Calculated properties

| crystal | case | functional | remark | result |
|---|---|---|---|---|
| insertion channel of the gas-phase GeH2 + Si(CH3)4 reaction leading to CH3GeH2Si(CH3)2CH3 | - | PW6B95-D3(BJ)//ωB97X-D3(BJ) | the same calculation in ωB97M-V missed its lab check on activation energies | activation enthalpy at 298 K (from separated reactants, singlet path) 59.5 kJ/mol |
| the gas-phase protolysis Sc(Me-amd)Cp2 + HCl → Sc(Me-amd)CpCl + CpH | Me-amd: N,N'-dimethylacetamidinate | r2SCAN-D4//ωB97X-D3(BJ) | the same calculation in ωB97M-V missed its lab check on activation energies; a lower saddle may exist | activation enthalpy at 298 K (from separated reactants, singlet path) 11.3 kJ/mol |
| gas-phase reaction Ta(CH3)Cl2F2 + HF → TaCl2F3 + CH4 | - | PW6B95-D3(BJ)//ωB97X-D3(BJ) | the same calculation in ωB97M-V missed its lab check on activation energies | activation enthalpy at 298 K (from separated reactants, singlet path) 12.5 kJ/mol |
| gas-phase abstraction pathway from Nb(CH3O)5 + O to Nb(CH3O)4(HCHO) + OH | - | PW6B95-D3(BJ)//ωB97X-D3(BJ) | the same calculation in ωB97M-V missed its lab check on activation energies | activation enthalpy at 298 K (from separated reactants, triplet path) -44.8 kJ/mol |
| gas-phase ligand exchange Pt(CH3)3Cp + Al(CH3)3 → Pt(CH3)4 + Al(CH3)2Cp | - | PW6B95-D3(BJ)//ωB97X-D3(BJ) | not checked against measurements; the saddle lies below the separated products | activation enthalpy at 298 K (from separated reactants, singlet path) 36.9 kJ/mol |
| gas-phase reaction TaBr5 + CH3SH → Ta(CH3S)Br4 + HBr | - | r2SCAN-D4//ωB97X-D3(BJ) | the same calculation in ωB97M-V missed its lab check on activation energies; the saddle lies below the separated products | activation enthalpy at 298 K (from separated reactants, singlet path) 9.3 kJ/mol |
| gas-phase oxygen transfer Mo(EtCp)2 + N2O → MoO(EtCp)2 + N2 | - | PW6B95-D3(BJ)//ωB97X-D3(BJ) | the same calculation in ωB97M-V missed its lab check on activation energies; a far lower saddle may exist | activation enthalpy at 298 K (from separated reactants, triplet path) -10.4 kJ/mol |
| gas-phase reaction PtCl2(CO)2 + HBr → PtBrCl(CO)2 + HCl | - | PW6B95-D3(BJ)//ωB97X-D3(BJ) | the same calculation in ωB97M-V missed its lab check on activation energies | activation enthalpy at 298 K (from separated reactants, singlet path) 55.7 kJ/mol |
| the gas-phase silylation Ni(tmeda)Cl2 + SiH2Cl2 → Ni(SiHCl2)(tmeda)Cl + HCl | tmeda: tetramethylethylenediamine | ωB97M-V//ωB97X-D3(BJ) (ωB97X-V for some structures) | not checked against measurements | activation enthalpy at 298 K (from separated reactants, triplet path) 129.9 kJ/mol |
| gas-phase reaction HfCp2Cl2 + Si(NH2)4 → Hf(NH2)Cp2Cl + SiCl(NH2)3 | second reactant: a molecular model of an amino group; surface modeled: silicon nitride | ωB97M-V//ωB97X-D3(BJ) | not checked against measurements; part of the path wasn't followed, so the barrier may be higher | activation enthalpy at 298 K (from separated reactants, singlet path) 79.5 kJ/mol |
| gas-phase silylation reaction Ti(CH3)Cl3 + Si2Cl6 → Ti(SiCl3)(CH3)Cl2 + SiCl4 | - | PBE0-D3(BJ)//ωB97X-D3(BJ) | not checked against measurements | activation enthalpy at 298 K (from separated reactants, singlet path) 200.1 kJ/mol |
| the gas-phase abstraction Ru(chd)(CO)3 + Br → Ru(cyclo[CH2CHCHCHCHCH])(CO)3 + HBr | chd: 1,3-cyclohexadiene | r2SCAN-D4//ωB97X-D3(BJ) | the same calculation in ωB97M-V missed its lab check on activation energies; the saddle lies below the separated products | activation enthalpy at 298 K (from separated reactants, doublet path) -50.1 kJ/mol |
| gas-phase reaction TaH2F3 + H2 → TaH3F2 + HF | - | r2SCAN-D4//ωB97X-D3(BJ) | the same calculation in ωB97M-V missed its lab check on activation energies; the saddle lies below the separated products | activation enthalpy at 298 K (from separated reactants, singlet path) 136.4 kJ/mol |
| gas-phase reaction Hf(N(CH3)2)3Cp + cyclo[CH2SiH2CH2SiH2] → Hf(CH2SiH2CH2SiH2(cyclo[CHCHCHCHCH]))(N(CH3)2)3 | second reactant: a molecular model of a carbosilane ring of two Si; surface modeled: a low-k organosilicate | PW6B95-D3(BJ)//ωB97X-D3(BJ) | not checked against measurements; another of the model's groups binds in the highest saddle, which may lie too low | activation enthalpy at 298 K (from separated reactants, singlet path) 178.0 kJ/mol |
| gas-phase Pt(acac)2 + O -> Pt(CH3C(O)CHC(CH2)O)(acac) + OH | acac: acetylacetonate | PW6B95-D3(BJ)//ωB97X-D3(BJ) | the same calculation in ωB97M-V missed its lab check on activation energies | activation enthalpy at 298 K (from separated reactants, triplet path) 5.8 kJ/mol |
| gas-phase reaction Hf(MeCp)2(CH3)2 + SiH(NH2)3 → HfH(MeCp)2(CH3) + Si(CH3)(NH2)3 | second reactant: a molecular model of a hydride on nitride; surface modeled: silicon nitride | ωB97M-V//ωB97X-D3(BJ) | not checked against measurements | activation enthalpy at 298 K (from separated reactants, singlet path) 74.3 kJ/mol |
| the gas-phase protolysis MnCp2 + HI → MnCpI + CpH | - | ωB97M-V//ωB97X-D3(BJ) | this method missed its lab check on activation energies; a ground state's spin is unsure | activation enthalpy at 298 K (from separated reactants, sextet path) 18.9 kJ/mol |
| metathesis reaction SnH3Cl + AlH3 → SnH4 + AlH2Cl in the gas phase | - | PW6B95-D3(BJ)//ωB97X-D3(BJ) | not checked against measurements | activation enthalpy at 298 K (from separated reactants, singlet path) -48.7 kJ/mol |
| gas-phase silylation reaction NiCl2 + Si2Cl6 → Ni(SiCl3)Cl + SiCl4 | - | ωB97M-V//ωB97X-D3(BJ) | not checked against measurements; spin-contaminated | activation enthalpy at 298 K (from separated reactants, singlet path) 89.5 kJ/mol |
| the gas-phase protolysis W(OH)3Cl2 + H2O → W(OH)4Cl + HCl | - | r2SCAN-D4//ωB97X-D3(BJ) | the same calculation in ωB97M-V missed its lab check on activation energies; the saddle lies below the separated products; a structure keeps a stray imaginary mode; strong spin-orbit coupling is left out | activation enthalpy at 298 K (from separated reactants, doublet path) 0.6 kJ/mol |
| the gas-phase protolysis AlCl2F + HCl → AlCl3 + HF | - | ωB97M-V//ωB97X-D3(BJ) | this method missed its lab check on activation energies; the saddle lies below the separated products | activation enthalpy at 298 K (from separated reactants, singlet path) -17.2 kJ/mol |
| gas-phase oxidative addition Cu(hfac) + N2H4 → Cu(hfac)(NH2)2 | hfac: hexafluoroacetylacetonate | PBE0-D3(BJ)//ωB97X-D3(BJ) | the same calculation in ωB97M-V missed its lab check on activation energies; spin-contaminated | activation enthalpy at 298 K (from separated reactants, singlet path) 16.3 kJ/mol |
| gas-phase ligand exchange Ru(acac)2(CO)2 + Al(CH3)3 → Ru(acac)(CH3)(CO)2 + Al(acac)(CH3)2 | acac: acetylacetonate | PBE0-D3(BJ)//ωB97X-D3(BJ) (ωB97X-V for some structures) | not checked against measurements | activation enthalpy at 298 K (from separated reactants, singlet path) 18.4 kJ/mol |
| gas-phase reaction W(NH2)2F4 + NH3 → W(NH2)3F3 + HF | - | PBE0-D3(BJ)//ωB97X-D3(BJ) | the same calculation in ωB97M-V missed its lab check on activation energies | activation enthalpy at 298 K (from separated reactants, singlet path) 65.8 kJ/mol |